Calculated properties

| Compound | Space group | System | Method | Result |
|---|---|---|---|---|
| Nb5Si2P | Fmmm | neutral Nb vacancy (4-fold site), 32-atom cell | WC | DOS near E_F (about ±0.4 eV) 0.474 states/eV per atom |
| Ga3PdSc4 | No. 25 | neutral C_i defect, simulation box of 32 atoms | DFT-PBEsol | DOS near E_F (about ±0.4 eV) 0.710 states/eV per atom |
| L1₂-ordered AgPt3 | - | Mo_Pt defect, 1 out of 24 | DFT-HSE06 | DOS near E_F (about ±0.4 eV) 0.569 states/eV per atom |
| Al2Ti3Hf | No. 164 | Ga_Al defect, 1 out of 12 | DFT-HSE06 | DOS near E_F (about ±0.4 eV) 0.702 states/eV per atom |
| Sc6Ru5Fe | C2/m | Os substituting for Ru (site 1 of 3), 1 in 10 | HSE12s | DOS near E_F (about ±0.4 eV) 0.468 states/eV per atom; degree of spin polarisation around E_F -10.66 %; total magnetic moment per cell 5.477 μB; max. atomic spin moment m_s 3.464 μB |
| Sn8Cu7Au | No. 164 | neutral V_Cu defect (site 4 of 4), simulation box of 48 atoms | HSE12s | DOS near E_F (about ±0.4 eV) 0.294 states/eV per atom |
| Ru6Nb3Ta | No. 38 | - | DFT-r2SCAN | DOS near E_F (about ±0.4 eV) 0.646 states/eV per atom; excess enthalpy over a mechanical mixture of I4/mmm Ta2Ru3 and I4/mmm Nb2Ru3 -0.102 meV atom⁻¹ |
| Ga3ZnAu4Y2 | No. 115 | neutral V_Ga defect (5-fold site), simulation box of 30 atoms | DFT-PBEsol | DOS near E_F (about ±0.4 eV) 0.504 states/eV per atom |
| ZnPd4Ti4 | No. 139 | neutral Zn_Ti defect, simulation box of 27 atoms | DFT-r2SCAN | DOS near E_F (about ±0.4 eV) 0.839 states/eV per atom |
| θ-TaN | - | K_Ta defect, 1 out of 18 | BEEF-vdW | DOS near E_F (about ±0.4 eV) 0.267 states/eV per atom |
| delta-Ni2Al3 | - | Pt_Al defect (6-fold site), 1 out of 18 | r2SCAN+SOC | DOS near E_F (about ±0.4 eV) 0.360 states/eV per atom |
| NiRhNb | No. 38 | Ti_Nb defect (next to 2 Nb, 4 Ni and 6 Rh), 8.33% Ti-doped | DFT-r2SCAN | DOS near E_F (about ±0.4 eV) 0.659 states/eV per atom |
| Heusler AlCo2Ti | No. 225 | W_Ti defect, 12.5% W-doped | optB88-vdW | DOS near E_F (about ±0.4 eV) 0.590 states/eV per atom; degree of spin polarisation around E_F 38.03 %; total magnetic moment per cell 10.01 μB; max. atomic spin moment m_s 0.713 μB |
| Pt3Al | I4/mcm | Pd substituting for Al, 25% Pd | DFT (LDA) | DOS near E_F (about ±0.4 eV) 0.902 states/eV per atom |
| famatinite-type Cu3AsSe4 | - | - | r2SCAN+D3(BJ)+SOC | DOS near E_F (about ±0.4 eV) 0.338 states/eV per atom |
| BaPd2P4 | I4/mmm | S substituting for P, 1 in 16 | WC | DOS near E_F (about ±0.4 eV) 0.270 states/eV per atom |